With PBE0@PBE, we obtain for the (0 0 1) facet of BiS2 (space group C2/m) (4.4 Å film) an electron affinity of 3.4 eV.

With PBEsol, we obtain for the (11-20) facet of 2H-ZnS (9.5 Å film) an electron affinity of 3.5 eV. In experiments on ZnS (cubic, F-43m), the electron affinity is 3.9 eV (298 K).

Calculations on the (11-20) surface of GaAlP2 (space group R3m) (5.8 Å film) with PBEsol yield an electron affinity of 5.1 eV.

Calculations on the (1 0 0) facet of SiO2 (space group P21) (13.0 Å film) with r2SCAN+D3(BJ) yield an electron affinity of 4.5 eV. Experimentally, SiO2 (amorphous) has an electron affinity of 0.9 eV (300 K, approximate).